Crystal	Space group	Case	Method	Remark	Result
zirconium hafnium chromium selenide (ZrHfCrSe)	Pmma	m/n superlattice, m = 2, n = 2	r2SCAN meta-GGA	-	mean nearest-neighbour (NN) distance of chromium for a coordination number of 10 2.945 Å
CoSnPb intermetallic	P4/mbm	m/n superlattice, m = 1, n = 1	MS-PBEl	doubtful: it includes the strain energy of another functional's geometry	formation energy per atom 0.1 eV atom⁻¹
ordered K<sub>0.5</sub>Na<sub>0.5</sub>CdSb	P-3m1	-	DFT (PBEsol)	-	calculated E<sub>gap</sub> 0.0 eV
BaSrTi2O6	Pmm2	2 + 2 superlattice	r2SCAN meta-GGA	doubtful	hole conductivity effective mass (directional harmonic mean) 1.325 m0